When Ge2BiSbTeSe4 in Cm, monoclinic is calculated with LDA (remark: doubtful: the cell and its end members may not have kept one structure), the energy of mixing from Ge2BiSbTe5 and Ge2BiSbSe5 in the Cm structure is 12.28 meV/atom.

We ran HSE06 on Ge2BiSbTe4Se in Cm (remark: doubtful: it includes the strain energy of another functional's geometry) and found that its energy of mixing from Ge2BiSbTe5 and Ge2BiSbSe5 in the Cm structure is -0.659 meV/atom.

We ran r2SCANh on Ge2BiSbTe2Se3 in Cm, monoclinic (remark: doubtful: it includes the strain energy of another functional's geometry) and found that its energy of mixing from Ge2BiSbTe5 and Ge2BiSbSe5 in the Cm structure is -1.060 meV/atom.